Task: estimate the a learned potential, on a structure that the potential relaxed and DFT didn't result for Re3N (Cmcm).
Answer: volume by a learned potential, on a structure that it relaxed and DFT didn't 12.35 Å³ per atom, formation energy by a learned potential, on a structure that it relaxed and DFT didn't 0.322 eV per atom and energy above rivals by a learned potential, on a structure that it relaxed and DFT didn't 339 meV per atom